formula & symmetry & system & method & Q$_{Bader}$(Si), q = +4 [e] & Q$_{Bader}$(Si), q = +3 [e] & Q$_{Bader}$(Si), q = +2 [e] & Q$_{Bader}$(Si), q = 0 [e] & Q$_{Bader}$(Si), q = -1 [e] & Q$_{Bader}$(Si), q = -2 [e] \\
\hline
ordered Hf$_{0.5}$Zr$_{0.5}$O$_{2}$ & P-1 & substitutional Si impurity at the Hf site, an ordered alloy & r²SCAN & 3.31 & 3.31 & 3.31 & 3.27 & 2.50 & 1.89 \\